Computed values

Calculations on fluorite CdF2 (space group Fm-3m) with DFT-HSE06 yield a computed bandgap energy of 5.21 eV. In the lab, it shows a band gap of 8.0 eV (approximate value).
With r²SCAN+rVV10, we obtain for CuAl3P2Se2 (space group P-4m2) a computed bandgap energy of 1.16 eV.
With DFT-HSE06, we obtain for magnesium ditelluride (MgTe₂) (space group #58) a computed bandgap energy of 1.44 eV.
Calculations on ordered Mg₀.₂Cd₀.₈Te (space group #119) with DFT-HSE06 yield a computed bandgap energy of 1.85 eV.
Calculations on Ba₂Sc₂O₅ (space group #55) with an optimally tuned hybrid with spin-orbit coupling yield a computed bandgap energy of 4.87 eV.
Calculations on BeSiSe₃ (space group #9) with DFT-HSE06 yield a computed bandgap energy of 2.06 eV.
With DFT-r2SCAN, we obtain for yttrium oxytelluride (Y₂O₂Te) (space group #164) a computed bandgap energy of 1.07 eV.
Calculations on CaZnP₂ (space group #11) with DFT-HSE06 yield a computed bandgap energy of 0.68 eV.
Calculations on Cs₂CdBeAu₂Te₄ (space group #21) with r²SCANh yield a computed bandgap energy of 2.70 eV.
Calculations on Bi4Se5S (space group C2/m) with DFT-HSE06 yield a computed bandgap energy of 0.51 eV.
Calculations on PtGe₄As₂ (space group #62) (spin polarisation off) with DFT-r2SCAN yield a computed bandgap energy of 0.00 eV.
Calculations on NaS2 (space group I-42d) with r²SCAN+rVV10 yield a computed bandgap energy of 2.24 eV.
Calculations on Nb₂InN (space group #194) with DFT-r2SCAN yield a computed bandgap energy of 0.00 eV.
With DFT-r2SCAN, we obtain for Ga2AlO4 (space group Imma) a computed bandgap energy of 0.00 eV.
Calculations on ordered Hf₀.₅Zr₂.₅N₄ (space group #11) with TASK yield a computed bandgap energy of 1.74 eV.
Calculations on KAlSnSb₂ (space group #156) with DFT-HSE06 yield a computed bandgap energy of 1.07 eV.
With DFT-HSE06, we obtain for RbPrSe₄ (space group #5) (remark: 4f levels left out) a computed bandgap energy of 1.65 eV.
Calculations on CsAl3Te5 (space group P21/c) with DFT-HSE06 yield a computed bandgap energy of 2.72 eV.
Calculations on Rb₂Pt (space group #224) with DFT-HSE06 yield a computed bandgap energy of 1.18 eV.
With DFT-r2SCAN, we obtain for ThCoGe₃ (space group #107) a computed bandgap energy of 0.00 eV.
With DFT-r2SCAN, we obtain for ordered Hf₀.₅Zr₀.₅Se (space group #187) a computed bandgap energy of 0.00 eV.
Calculations on KNaCuAsSe4 (space group I-4) with DD-RSH-CAM with spin-orbit coupling yield a computed bandgap energy of 2.24 eV.
Calculations on Ca2As2O7 (space group Imma) with G0W0 with spin-orbit coupling yield a computed bandgap energy of 3.87 eV.
With r²SCAN+rVV10, we obtain for CaYbSi (space group F-43m) a computed bandgap energy of 0.00 eV.
Calculations on BeGaAsTe (space group #31) with r²SCAN+rVV10 yield a computed bandgap energy of 1.31 eV.
With DFT-r2SCAN, we obtain for K₄Ga₃AlO₈ (space group #29) a computed bandgap energy of 4.12 eV.
Calculations on ferric titanate (Fe₂TiO₅) (space group #36) with r²SCAN+U yield a computed bandgap energy of 2.69 eV. Measurements on Fe2TiO5 (Cmcm) find a band gap of 2.2 eV (n-type).
With DFT-HSE06, we obtain for KTl₂La₃Se₆ (space group #164) a computed bandgap energy of 2.35 eV.
Calculations on SrNd₂Te₄ (space group #10) with DFT-HSE06 (remark: 4f levels left out) yield a computed bandgap energy of 1.24 eV.
With r²SCANh, we obtain for Ca₃HgTi₄O₁₂ (space group #11) a computed bandgap energy of 3.54 eV.
Calculations on Sn₃Te₂Se (space group #36) with r²SCAN+rVV10 yield a computed bandgap energy of 0.52 eV.
With DFT-HSE06, we obtain for K2Se5 (space group C2/m) a computed bandgap energy of 1.36 eV.